DFT results

EAM (force field) predicts that gamma-CuTi-type TiAg (-0.8% biaxial strain in the (110) plane) has an elastic strain energy of 0.547 meV atom⁻¹ and an average in-plane stress (tensile positive) of -0.608 GPa. PET-MAD-S 1.6 (machine-learned potential) predicts that NaY2ScS4 (space group C2/m) (-3% uniaxial strain along [010]) has an elastic strain energy of 5.429 meV atom⁻¹ and a tension-positive uniaxial stress of -2.926 GPa. GFN1-xTB (tight binding) predicts that β-GaN (-2.4% biaxial strain in the (110) plane) has an elastic strain energy of 9.677 meV atom⁻¹ and an average in-plane stress (tensile positive) of -5.150 GPa. PET-OMAD-S+D3(BJ) (machine-learned potential) gives Hg6S2Se3Te (space group P3m1) (-1% biaxial strain in the (0001) plane) an elastic strain energy of 1.197 meV atom⁻¹ and an average in-plane stress (tensile positive) of -0.731 GPa. PBEsol gives BaSrW$_{2}$O$_{8}$ (space group #82) (+0.75% biaxial strain in the (001) plane) an elastic strain energy of 0.435 meV atom⁻¹ and an average in-plane stress (tensile positive) of 0.917 GPa. SevenNet-l3i5 (machine-learned potential) gives CaBi$_{2}$Pb (space group #123) (+1% uniaxial strain along [100], other dimensions held) an elastic strain energy of 0.408 meV atom⁻¹ and a tension-positive uniaxial stress of 0.411 GPa. PW91 gives Mn$_{6}$AuGaC$_{2}$ (space group #123) (+1% biaxial strain in the (100) plane, other dimensions held) (remark: doubtful: it includes the strain energy of another functional's geometry) an elastic strain energy of 0.089 meV atom⁻¹. PBEsol gives chalcopyrite CuGaSe$_{2}$ (+1.6% biaxial strain in the (001) plane, other dimensions held) (remark: doubtful) an elastic strain energy of 4.990 meV atom⁻¹. PET-MAD-S 1.6 (machine-learned potential) predicts that ordered W$_{0.5}$Mo$_{0.5}$Al$_{5}$ (space group #149) (+1% uniaxial strain along [1-100]) has an elastic strain energy of 0.858 meV atom⁻¹ and a tension-positive uniaxial stress of 1.818 GPa. PBEsol predicts that ordered Si$_{1.5}$Ge$_{0.5}$C (space group #44) (-4.5% biaxial strain in the (001) plane) (remark: doubtful) has an elastic strain energy of 51.62 meV atom⁻¹. PBE predicts that Pb$_{2}$LaNbO$_{6}$ (space group #12) (+1% biaxial strain in the (010) plane) has an elastic strain energy of 1.305 meV atom⁻¹ and an average in-plane stress (tensile positive) of 1.518 GPa. PET-OMat-S (machine-learned potential) gives BiVTe4 (space group P2/m) (-3.6% biaxial strain in the (001) plane) (remark: doubtful: it relaxed to a cell whose proportions differ from the given one's by over 8%) an elastic strain energy of 11.25 meV atom⁻¹ and an average in-plane stress (tensile positive) of -1.678 GPa. MACE-MPA-0 (machine-learned potential) predicts that a free-standing 2D crystal of ordered WSe$_{1.5}$Te$_{0.5}$ (+1.6% biaxial strain in its plane) has an elastic strain energy of 7.358 meV atom⁻¹ and an average in-plane stress (tensile positive) of 2.167 N/m. PBEsol predicts that Cd2Ta2O7 (space group Fd-3m) (+1.5% biaxial strain in the (001) plane) (remark: doubtful) has an elastic strain energy of 4.800 meV atom⁻¹. SevenNet-0+D3(BJ) (machine-learned potential) gives t-Se (+2% biaxial strain in the (11-20) plane) an elastic strain energy of 1.816 meV atom⁻¹ and an average in-plane stress (tensile positive) of 0.596 GPa. PET-OMat-S (machine-learned potential) gives FePtPdNi (space group #47) (-1.2% biaxial strain in the (010) plane) an elastic strain energy of 2.818 meV atom⁻¹ and an average in-plane stress (tensile positive) of -2.743 GPa. PET-MAD-S 1.6+D3(BJ) (machine-learned potential) gives Ca$_{4}$ZnO$_{5}$ (space group #139) (-1.5% uniaxial strain along [001]) an elastic strain energy of 2.032 meV atom⁻¹ and a tension-positive uniaxial stress of -3.474 GPa. LDA predicts that GaSe (space group #140) (-2.4% uniaxial strain along [110]) has an elastic strain energy of 2.740 meV atom⁻¹ and a tension-positive uniaxial stress of -1.607 GPa. vdW-DF-cx predicts that HfTiSi2C4 (space group P3m1) (+3% biaxial strain in the (0001) plane) has an elastic strain energy of 23.44 meV atom⁻¹ and an average in-plane stress (tensile positive) of 9.715 GPa. rigid-ion Morse (force field) predicts that BaSrZrSnO$_{6}$ (space group #216) (+1.2% biaxial strain in the (001) plane) has an elastic strain energy of 4.329 meV atom⁻¹ and an average in-plane stress (tensile positive) of 3.971 GPa. PET-OMat-S+D3(BJ) (machine-learned potential) predicts that La$_{3}$ReO$_{8}$ (space group #63) (+1.12% shear strain between [010] and [100]) has an elastic strain energy of 0.386 meV atom⁻¹ and a shear stress component of 0.793 GPa. rSCAN predicts that TaMo (space group #221) (+5.4% shear strain between [001] and [110]) (remark: doubtful) has an elastic strain energy of 8.787 meV atom⁻¹. PET-OMAD-S (machine-learned potential) predicts that SnSi$_{2}$Ge$_{3}$ (space group #156) (+0.8% uniaxial strain along [1-100]) has an elastic strain energy of 0.424 meV atom⁻¹ and a tension-positive uniaxial stress of 0.723 GPa. PW91 predicts that a sheet of PtO2 (+0.8% biaxial strain in its plane) has an elastic strain energy of 1.956 meV atom⁻¹ and an average in-plane stress (tensile positive) of 1.329 N/m. LDA predicts that β-PtI$_{2}$ (+1.5% shear strain between [100] and [010]) has an elastic strain energy of 0.609 meV atom⁻¹ and a shear stress component of 0.467 GPa. PET-OMAD-S (machine-learned potential) predicts that InGaPSb (space group #156) (+4.5% shear strain between [1-100] and [11-20]) has an elastic strain energy of 2.501 meV atom⁻¹ and a shear stress component of 0.683 GPa. PET-OMat-S (machine-learned potential) predicts that LiScSTe (space group #25) (-3% biaxial strain in the (001) plane, other dimensions held) has an elastic strain energy of 19.49 meV atom⁻¹ and an average in-plane stress (tensile positive) of -4.838 GPa. PET-MAD-S 1.6 (machine-learned potential) predicts that ordered Ta$_{0.4}$Nb$_{0.6}$N (space group #8) (-2% biaxial strain in the (001) plane) has an elastic strain energy of 18.33 meV atom⁻¹ and an average in-plane stress (tensile positive) of -13.78 GPa. PET-OMat-S (machine-learned potential) predicts that LuRu3B2 (space group P6/mmm) (+3% biaxial strain in the (0001) plane) has an elastic strain energy of 28.30 meV atom⁻¹ and an average in-plane stress (tensile positive) of 10.90 GPa. PET-MAD-S 1.6+D3(BJ) (machine-learned potential) predicts that Ba$_{2}$SrSn$_{3}$O$_{9}$ (space group #123) (+3% biaxial strain in the (001) plane, other dimensions held) has an elastic strain energy of 27.63 meV atom⁻¹ and an average in-plane stress (tensile positive) of 9.870 GPa. PET-OMAD-S (machine-learned potential) predicts that A15 Nb$_{3}$Au (-3% uniaxial strain along [111], other dimensions held) has an elastic strain energy of 11.52 meV atom⁻¹ and a tension-positive uniaxial stress of -7.394 GPa. PET-OMAD-S (machine-learned potential) predicts that beta-Sn-type InSb (-1% biaxial strain in the (001) plane) has an elastic strain energy of 1.762 meV atom⁻¹ and an average in-plane stress (tensile positive) of -1.075 GPa.